Simulation summary

formula & system & theory & remark & result \\
\hline
amorphous gallium-zinc oxide (1:1 Ga:Zn) & H atom (neighbours Zn at 1.74 Å (which has 3 O), Zn at 1.79 Å (4 O); nearest O at 2.54 and 2.56 Å) at interstitial H (charge -1; as H on metal; nearest metals Zn at 1.7 Å, Zn at 1.8 Å, Zn at 2.3 Å, Zn at 2.4 Å and Zn at 2.7 Å) & DFT-r2SCAN & such values missed their lab check, which had only other elements; a learned potential made the glass; usually not the lowest form at this charge; includes a lasting rearrangement of the glass & ²H NMR quadrupolar coupling parameter C_Q 0.035 MHz; quadrupolar asymmetry parameter η$_Q$ 0.49 \\
single In atom adsorbed on bare Si(100) in the p(2×2) asymmetric-dimer reconstruction & - & HSE06+D3(BJ)//r²SCAN+rVV10 & the same calculation in r2SCAN+rVV10 missed its lab check on metal adatoms; D3's coefficients switch near this geometry; may depend on the cell and k-mesh & ΔE$_{ads}$ from the free atom (negative = exothermic) -2.665 eV \\
a shorted capacitor of wurtzite Al0.67Sc0.33N (0001) between W(110) electrodes & 8 cation planes thick, ordered alloy with zigzag chains of the rarer cation, bcc W strained to fit the film, abrupt single-domain model, with 1/3 N added for each outermost cation at its top interface, polarized away from the top interface & PBEsol with a finer k-mesh on r²SCAN+rVV10 geometries & not checked against measurements; includes any change in the interface's reconstruction & formation energy with respect to the stoichiometric interface and N$_2$ at 0 K, without corrections -0.87 eV per N added \\
alpha-cristobalite SiO$_2$ (101) surface carrying 4.9 × 10¹⁴ single silanols/cm² & band of the C-C stretch of CH bonded to two C and Ru (mixed with the bend of CH bonded to two C and Ru; the higher in wavenumber of 2 such; 2 modes per cell) at the reacting site after the step O-H* + RuCpEt(CO)2 → O-Ru(C5H5)(CO)2* + C2H6, A$_{cell}$ = 1.6 nm² & DFT-PBEsol & such values missed their lab check in r2SCAN+rVV10; the product may have lower forms & intensity-weighted centroid of the harmonic frequencies 1355 cm^-1 \\
corundum (alumina) & complex of an Y substitutional on Al and a Ge substitutional on Al, charge 0, spin 1/2, about C3 symmetry, nucleus: O with 2 Al at 1.83 to 1.85 Å, 1 Ge at 2.12 Å and 1 Y at 2.27 Å, 2.12 Å from the atom with the most spin, mean of 3 alike & r²SCAN on HSE06 geometries & this charge is never the stable one & oxygen-17 quadrupole coupling constant (QCC) 3.17 MHz; Voronoi spin population of the atom 0.069 electrons \\
fluorite calcium fluoride & Rh substitutional on Ca, best-case growth conditions for incorporation, μ_Rh = 0 eV and μ_Ca = -7.88 eV with the elemental standard states as zero & r²SCAN with HSE06 band edges & not checked against measurements & charge-state +2 formation energy (E$_F$ at the VB maximum) -4.65 eV; charge-state +1 formation energy (E$_F$ at the VB maximum) -2.58 eV; charge-state 0 formation energy (E$_F$ at the VB maximum) 0.74 eV; charge-state -1 formation energy (E$_F$ at the VB maximum) 7.11 eV; charge-state -2 formation energy (E$_F$ at the VB maximum) 15.30 eV; defect formation energy at mid-gap 0.74 eV \\
gaseous Rh(CH3CH(CH3)O)F5 & - & ωB97M-V//ωB97X-D3(BJ) & spin-contaminated; a ground state's spin is unsure; a species has a lower, rearranged form & spin multiplicity of the ground state 2 \\
Nb$_2$O$_5$ in the amorphous state & reaction Nb-O + H2 → Nb-H + H-O of one molecule with one Nb-O bond, attack on Nb bonded to 7 O, cleaving one typical 1.89 Å bond to O that bridges 2 Nb at 139° & r²SCAN+rVV10 & a learned potential made the glass; other bonds change too; reducing the cations instead may be far more favourable; the attacked bond doesn't fully break & zero-point energy correction to the transition-state energy relative to the free gas and the empty glass 0.15 eV; change in zero-point energy on reaction (from the free molecule and the empty glass) 0.28 eV \\
In(CH3)3* on clean GaP(110) & coverage 0.80 per nm², reacted: split into InC2H6 (on P) and CH3 (on Ga), 1 In-C bond opened & RPBE-D3//r²SCAN+rVV10 & the same calculation in r2SCAN+rVV10 missed its lab check; other products may be lower & reactive adsorption energy E$_{ads}$ vs. gas-phase adsorbate (more negative = stronger binding) -1.61 eV \\
H-elimination step BH$_2$N(C(CH$_3$)(NCH$_3$))(CH$_3$)(ad) → BHN(C(CH$_3$)(NCH$_3$))(CH$_3$)(ad) + H(ad) on Ru(10$\bar{1}$1) & - & harmonic transition-state theory on optB88-vdW//rev-vdW-DF2 & the same calculation in rev-vdW-DF2 missed its lab check on barriers; a lower, chelated state may have been missed & log10 of the forward rate coefficient in s⁻¹ at 200 °C 11.6; log10 of the forward rate coefficient in s⁻¹ at 300 °C 11.9; log10 of the forward rate coefficient in s⁻¹ at 400 °C 12.1 \\
gas-phase proton-transfer reaction SiH$_2$Cl$_2$ + CH$_3$SH → SiHCl$_2$SCH$_3$ + H$_2$ & - & ωB97X-D3(BJ) & - & length of the reacting Si–H bond in the first reactant 1.47 Å; Si–H Mayer bond order in the first reactant (reacting bond) 0.94; Si partial charge in the first reactant (Hirshfeld scheme) 0.35 e; second reactant's reacting H–S bond length 1.34 Å; Mayer bond order of the second reactant's reacting hydrogen–sulfur bond 0.98 \\
amorphous indium-gallium oxide (1:2 In:Ga) & O atom (neighbours Ga at 1.80 Å (which has 4 O), Ga at 1.90 Å (4 O), In at 2.20 Å (5 O); 2.41 Å from the defect) at interstitial H (charge -1; as H on metal; nearest metals Ga at 1.7 Å, In at 1.9 Å, In at 2.4 Å, Ga at 2.9 Å and Ga at 3.4 Å) & LAK ΔSCF on r²SCAN geometries & not checked against measurements; a learned potential made the glass; usually not the lowest form at this charge; without the cell's charged background, about 0.2 eV higher per unit of positive charge & O 1s core-level binding energy shift relative to the O average in the defect-free film -0.56 eV \\